Calculated properties

transition-state theory on optB88-vdW//r2SCAN+rVV10 predicts that the reaction C2H5S2* + H* → ethanedithiol at a full inhibitor layer of 1,2-ethanedithiol (bound by ethanedithiol + OH* → C2H5S2* + H2O; 3.3 per nm²) on amorphous HfO2 film surface with an areal OH density of 6.7/nm² (A = 1.19 nm² per cell) (remark: r2SCAN+rVV10 missed its lab check on layers' densities and losses; one patch of a glass that a learned potential made) has a Arrhenius activation energy of the forward reaction (250 °C) of 0.63 eV, a log10 of the rate constant of the forward reaction in s⁻¹ (250 °C) of 7.6, a log10 of the reverse rate constant in s⁻¹ (250 °C) of 11.2, a Arrhenius activation energy of desorption of the gaseous product (250 °C) of 1.13 eV and a log10 of the rate constant of desorption of the gaseous product in s⁻¹ (250 °C) of 6.2.
transition-state theory on r2SCAN+rVV10 gives the reaction [C4H9S]* + WCl5 → Cl* + [C4H9S]WCl4 at a full inhibitor layer of butanethiol (bound by BuSH → C4H9S* + ½ H2; 5.6 per nm²) on bare TiN(100) (1.78 nm² cell, gas at 10 Pa) (remark: not checked against measurements; from a constrained structure, not a true saddle; in the adsorbed product the ligand only bridges to the surface; other bonds change too; the reference layer relaxed to a lower form; the top is only an upper limit; the top may be a constrained point on the way into the layer; with estimated vibrations) a log10 of the reverse rate constant in s⁻¹ (400 °C) of 0.0.
transition-state theory on r2SCAN+rVV10 predicts that the reaction WF6 → WF5* + F* at a full inhibitor layer of butanethiol (bound by BuSH → C4H9S* + ½ H2; 6.1 per nm²), less one molecule per cell, on bare W(110) (1.48 nm² cell, gas at 10 Pa) (remark: not checked against measurements; a lower path may exist; from a constrained structure, not a true saddle; the inhibitors move aside, over an unknown barrier; the product can fall back, so it assumes a further step that takes 1 s; the reference layer relaxed to a lower form; the top may be a constrained point on the way into the layer; with estimated vibrations) has a log10 of the net rate per site in s⁻¹, ignoring competing reactions (250 °C) of 3.6, a log10 of the net rate per site in s⁻¹, ignoring competing reactions (400 °C) of 4.0 and a log10 of the net rate per site in s⁻¹, ignoring competing reactions (550 °C) of 2.2.
rev-vdW-DF2//r2SCAN+rVV10 predicts that the reaction Ru(EtCp)2 → C14H17Ru* + H* (by C-H scission; Ru(EtCp)2 = bis(ethylcyclopentadienyl)ruthenium) at a full inhibitor layer of imidazole (bound by imidazole → C3H3N2* + ½ H2; 4.4 per nm²) on bare Ru(0001) surface (A = 1.57 nm² per cell) (remark: not checked against measurements; the inhibitors move aside, over an unknown barrier; the top may be a constrained point on the way into the layer) has a transition-state energy (relative to the separated reactants) of 1.50 eV, an activation barrier (from the adsorbed state) of 2.09 eV and a shift of the transition-state energy by the inhibitor (inhibited less uninhibited surface, each at its best site) of 3.34 eV.
ωB97M-V//r2SCAN+rVV10 gives Mo(CO)6 adsorbed on (101) surface of α-cristobalite SiO2 at a coverage of 4.9 OCH3 nm⁻² (A = 1.63 nm² per cell) (remark: not checked against measurements; a lower, reacted state exists) a molecular adsorption energy (negative if bound) of -0.55 eV.
rev-vdW-DF2//r2SCAN+rVV10 gives the reaction Ru(EtCp)2 → C14H17Ru* + H* (by C-H scission; Ru(EtCp)2 = bis(ethylcyclopentadienyl)ruthenium) at a full inhibitor layer of 1,2,4-triazole (bound by triazole → C2H2N3* + ½ H2; 5.4 per nm²) on bare Cu(111) surface (A = 1.48 nm² per cell) (remark: not checked against measurements; a lower path may exist; the inhibitors move aside, over an unknown barrier) a transition-state energy (relative to the separated reactants) of 1.47 eV, an activation barrier (from the adsorbed state) of 2.25 eV and a shift of the transition-state energy by the inhibitor (inhibited less uninhibited surface, each at its best site) of 1.13 eV.